With PBE0-D3(BJ) on r²SCAN+rVV10 geometries, we obtain for the reaction Al-O + H2 → Al-H + H-O of one molecule with one Al-O bond in LaAlO3 (amorphous) (reaction at Al in 4-fold O coordination, cleaving a representative 1.76 Å bond to O that is linked to 2 Al and 1 La at 113° and 125° to the cleaved bond) (remark: barely checked against measurements; a learned potential made the glass; other bonds change too; probably about 0.2 eV too low, to judge by coupled cluster on molecules; the search is unsure in glasses with a metal; the attacked bond doesn't fully break) a transition-state energy relative to the gas-phase molecule and pristine glass of 2.05 eV.

With r²SCAN+rVV10, we obtain for the reaction Si-O + CH3OH → Si-OCH3 + H-O of one molecule with one Si-O bond in SiCO glass without hydrogen (carbon content 9 at.%, represented by Si42C10O64) (lowest identified by screening such bonds) (remark: barely checked against measurements; the glass is a bond-switching model; probably about 0.2 eV too low, to judge by coupled cluster on molecules) a transition-state energy relative to the gas-phase molecule and pristine glass of -0.49 eV.

With HSE06-D3(BJ)//r²SCAN+rVV10, we obtain for the reaction O-InMe2* + O3 → O-InMe(OOOMe)* (oxidant's insertion; following O-H* + InMe3 → O-InMe2* + CH4; the grafted In is bonded to one O and one OH of the surface) on hydroxylated cubic bixbyite In2O3(111) with 3.4 bridging OH groups per nm² (surface supercell of 1.78 nm²) (remark: not checked against measurements; a barrierless path may exist; one determinant describes ozone poorly; the saddle may be that of another motion) an ETS relative to separated reactants of -0.54 eV and a reverse barrier from an intermediate of 2.48 eV.

With r²SCAN on r²SCAN+rVV10 geometries, we obtain for the reaction Si-O + NH3 → Si-NH2 + H-O of one molecule with one Si-O bond in Y2Si2O7 (amorphous) (lowest identified by screening such bonds) (remark: barely checked against measurements; a learned potential made the glass; probably about 0.2 eV too low, to judge by coupled cluster on molecules; the search is unsure in glasses with a metal; the attacked bond doesn't fully break) a transition-state energy relative to the gas-phase molecule and pristine glass of 0.69 eV.

With rev-vdW-DF2//r²SCAN+rVV10, we obtain for the etch step (*O)3SiF + HF(g) + H2O(g) → (*O)2SiF2 + *OH + H2O(g) (HF breaking the Si-O back bond, with H2O as the proton's relay) on α-SiO2 (cristobalite) (101) functionalized with 4.9 NH2 groups per nm² (in-plane cell area of 1.63 nm²) (remark: r2SCAN+rVV10 missed its lab check on barriers; the surface is metastable, as it has a lower form) a TS energy relative to isolated reactants of 0.16 eV and a backward barrier from the surface-bound products of 0.47 eV.

With r²SCAN on r²SCAN+rVV10 geometries, we obtain for the reaction Si-O + HF → Si-F + H-O of one molecule with one Si-O bond in amorphous La2Si2O7 (mean over 2 typical bonds) (remark: barely checked against measurements; a learned potential made the glass; probably about 0.2 eV too low, to judge by coupled cluster on molecules; the search is unsure in glasses with a metal; many such bonds gave no path; the molecule may have easier ways to react; at some sites the attacked bond doesn't fully break) a transition-state energy relative to the gas-phase molecule and pristine glass of 0.76 eV.

With PBE0-D3(BJ) on r²SCAN+rVV10 geometries, we obtain for the reaction Si-CH3 + HBr → Si-Br + CH4 of one molecule with one Si-CH3 bond in amorphous organosilicate dielectric (SiCOH) containing one -CH3 group per silicon atom (simulated as Si22C22O33H66) (d(Si–C) = 1.84 Å for a single typical bond, Si–O = 1.63, 1.63, 1.63 Å and Si–C = 1.84 Å at the attacked Si, leaving C bound to 3 H and 1 Si at 111°, 111°, 111° to the bond) (remark: barely checked against measurements; the glass is a bond-switching model; probably about 0.2 eV too low, to judge by coupled cluster on molecules) a transition-state energy relative to the gas-phase molecule and pristine glass of 1.61 eV and a reaction barrier measured from the molecule's most stable state beside the bond of 1.76 eV.

With rev-vdW-DF2 on r²SCAN+rVV10 geometries, we obtain for the reaction Ca-O + NH3 → Ca-NH2 + H-O of one molecule with one Ca-O bond in CaMgSi2O6 (amorphous) (a single representative Ca–O bond, 2.36 Å, whose attacked Ca has 6 O nearest neighbours and whose leaving O has 1 Si, 1 Mg and 1 Ca at angles of 104° and 129° to it) (remark: barely checked against measurements; a learned potential made the glass; other bonds change too; probably about 0.2 eV too low, to judge by coupled cluster on molecules; the search is unsure in glasses with a metal; the attacked bond doesn't fully break) a transition-state energy relative to the gas-phase molecule and pristine glass of 2.06 eV.

With r²SCAN on r²SCAN+rVV10 geometries, we obtain for the reaction P=O + H2 → P(H)-OH of one molecule with one P=O bond in PSG with a 1:8 P:Si atomic ratio (modeled as Si32P4O74) (one 1.45 Å P=O double bond chosen for a low-energy product, attacked P bonded to 4 O, the doubly bonded O bonded to 1 P) (remark: barely checked against measurements; the glass is a bond-switching model; other bonds change too; probably about 0.2 eV too low, to judge by coupled cluster on molecules; the highest of 2 saddles; a higher saddle may lie on the way) a transition-state energy relative to the gas-phase molecule and pristine glass of 1.81 eV and a reaction barrier measured from the molecule's most stable state beside the bond of 1.81 eV.

Calculations on the reaction Ge-Se + HCl → Ge-Cl + H-Se of one molecule with one Ge-Se bond in amorphous GeSe (at one 2.4 Å bond picked as typical, with the attacked Ge bonded to 4 Se, and the leaving Se to 2 Ge at an angle of 98° to the bond) with rev-vdW-DF2 on r²SCAN+rVV10 geometries (remark: barely checked against measurements; a learned potential made the glass; probably about 0.2 eV too low, to judge by coupled cluster on molecules; the highest of 2 saddles; a higher saddle may lie on the way) yield a transition-state energy relative to the gas-phase molecule and pristine glass of 0.79 eV and a reaction barrier measured from the molecule's most stable state beside the bond of 0.59 eV.

Calculations on the reaction Si-Si + HCl → Si-Cl + H-Si of one molecule with one Si-Si bond in silicon-rich amorphous SiN:H containing 13 at.% hydrogen (modeled as Si52N56H16) (averaged over 3 representative bonds) with r²SCAN+rVV10 (remark: barely checked against measurements; the glass is a bond-switching model; probably about 0.2 eV too low, to judge by coupled cluster on molecules; many such bonds gave no path; at some sites the attacked bond doesn't fully break) yield a transition-state energy relative to the gas-phase molecule and pristine glass of 2.50 eV and a reaction barrier measured from the molecule's most stable state beside the bond of 0.63 eV.

Calculations on the reaction Al-N + NH3 → Al-NH2 + H-N of one molecule with one Al-N bond in Al3O3N (amorphous) (at one 1.88 Å bond picked for a low transition state and for a low product, with the attacked Al bonded to 4 O and 1 N, and the leaving N to 4 Al at angles of 89°, 109° and 110° to the bond) with PBE0-D3(BJ) on r²SCAN+rVV10 geometries (remark: barely checked against measurements; a learned potential made the glass; other bonds change too; probably about 0.2 eV too low, to judge by coupled cluster on molecules; the search is unsure in glasses with a metal; the attacked bond doesn't fully break) yield a transition-state energy relative to the gas-phase molecule and pristine glass of 1.18 eV.